## polar Hf0.5Zr0.5O2 with Pca2_1 symmetry in bulk form, ordered alloy, at -1% biaxial strain in its (001) plane
PBEsol on r2SCAN+rVV10 geometries results
remark: not checked against measurements
optical permittivity normal to (001): 5.23